First-principles data

1. intergranular diffusion of Al along the Σ5 (310)[001] symmetrical tilt boundary in fcc Ir: r2SCAN (remark: this method missed its lab check) diffusion barrier of the Al_IrV_Ir pair along [001] 1.51 eV, diffusion barrier of the Al_IrV_Ir pair along [1-30] 1.75 eV, Al interstitial(cy) migration barrier along [001] 1.94 eV, Al interstitial(cy) migration barrier along [1-30] 1.63 eV